## LiMgN in Pnma
r²SCAN+rVV10 results
bulk elastic modulus: 105 GPa